Sb10Se3 (R-3m), (0001) slab by r²SCAN+D4 -> E_surf 0.19 J/m2
AgCu2SbS4 (I-42m), (112) slab by r²SCAN -> E_surf 0.35 J/m2
Dy2NiAs2 (P63/mmc), (10-12) slab, spin polarisation off by r²SCAN -> E_surf 1.33 J/m2
Be2Sn2AsP3 (C2), (210) surface by r²SCAN+rVV10 -> E_surf 1.13 J/m2
scheelite-type sodium yttrium molybdate (I-4), (213) slab by r²SCAN+rVV10 -> E_surf 0.91 J/m2
CuCdGaS3 (Cm), (010) slab by r²SCAN+rVV10 -> E_surf 0.59 J/m2
Ag2HgGeSeS3 (Pmn21), (010) surface by r²SCAN -> E_surf 0.19 J/m2
Bi2WO6 (BWO) (Aea2), (111) slab by r²SCAN -> E_surf 0.67 J/m2
Hf2CuGa3 (Cm), (010) slab by r²SCAN+rVV10 -> E_surf 1.97 J/m2
In2Te3 (diindium tritelluride) (Cc), (010) slab by r²SCAN+rVV10 -> E_surf 0.40 J/m2
Ni7PdGe8 (P-1), (110) slab, spin polarisation off by r²SCAN -> E_surf 1.38 J/m2
VCrB4 (P6/mmm), (10-13) surface by r²SCAN -> E_surf 2.50 J/m2
Pd2Al (Pnma), (001) slab by r²SCAN -> E_surf 1.74 J/m2
half-Heusler TiPtGe, (331) slab by r²SCAN (remark: may be polar) -> E_surf 2.09 J/m2
Y4MgCu (F-43m), (111) surface by r²SCAN -> E_surf 1.01 J/m2
AgCdInS3 (Cm), (51-2) slab by r²SCAN+rVV10 -> E_surf 0.57 J/m2
MgCd2Te3 (Cc), (13-3) slab by r²SCAN -> E_surf 0.31 J/m2
Zr3GeO8 (I-42m), (105) slab by r²SCAN+rVV10 -> E_surf 1.83 J/m2
TlPbCuAs2S5 (P-1), (010) surface by r²SCAN+rVV10 -> E_surf 0.32 J/m2
Cu2ZnGeTe4 (I-42m), (001) surface by r²SCAN+rVV10 -> E_surf 0.52 J/m2
InTi3N2 (P63/mmc), (10-12) slab by r²SCAN -> E_surf 1.69 J/m2
Sr3MgZn3 (Cmcm), (041) surface by r²SCAN -> E_surf 0.58 J/m2
ordered Hg0.75Zn0.25Te (I-42m), (001) slab by r²SCAN -> E_surf 0.16 J/m2
Ag2ZnIn2S5 (Cm), (312) slab by r²SCAN -> E_surf 0.46 J/m2